Fm-3m Pt(100)/Pm-3m CsPbBr₃(100) was studied in r²SCAN+rVV10 with HSE06 band edges (remark: this method failed a lab check: a barrier's change between two metals on one substrate), where its hole barrier equals 0.194 eV.
Within r²SCAN, CuCo₃Si₈ (space group P4/mmm) is found to have a magnetic moment of 0.00 μB/atom.
a film of P-3m1 MgCl₂(0001) on C2/c CaGa₄O₇(100) was studied in r²SCAN+rVV10, where its work of separation equals 0.232 J/m², its shortest distance across equals 2.96 Å and its interface dipole equals -0.406 eV.
Within r²SCAN+rVV10 with HSE06 band edges, a Fm-3m BaS(100)/I23 Bi₁₂SiO₂₀(100) stack is found to have a valence offset (film less substrate) of 0.808 eV and a conduction offset (film less substrate) of 0.504 eV.
a film of Fd-3m ZnAl₂O₄(100) on P4mm BaTiO₃(100) was studied in r²SCAN+rVV10, where its work of separation equals 2.28 J/m², its shortest distance across equals 1.76 Å and its interface dipole equals -0.0650 eV.
C2/m Sr2Ru3O10(10-1) on Cmcm YGe3(010) was studied in r²SCAN+rVV10, where its work of separation equals 4.34 J/m², its shortest distance across equals 2.10 Å and its contact potential equals 2.58 eV.
Within r²SCAN+rVV10 with HSE06 band edges, P42/mnm TiO2(101) on Imm2 SrSi6N8(010), fit 3 is found to have a valence offset (film less substrate) of -1.18 eV and a conduction offset (film less substrate) of -2.25 eV.
Within r²SCAN+rVV10, Cmcm CaAg(010) on Pmn21 Cu2ZnSiS4(010) is found to have a shortest distance across of 2.54 Å and an interface dipole of -0.594 eV.
Within r²SCAN+rVV10, R-3m Sb(0001) on R-3c CaCO3(0001) is found to have a shortest distance across of 2.84 Å and an interface dipole of 0.190 eV.
Within r²SCAN+rVV10 with HSE06 band edges, the interface between Mo(110) and anatase-structured TiO₂(101) is found to have an electron barrier of 0.105 eV.
a film of P6₃/mmc La(0001) on R3m InGaZnO₄(11-20) was studied in r²SCAN+rVV10, where its shortest distance across equals 2.22 Å and its interface dipole equals -0.619 eV.
36H-SiC was studied in r²SCAN, where its formation energy equals -0.30 eV/atom. In experiments on SiC (phase not stated), the formation enthalpy is -65.3 kJ/mol (298 K).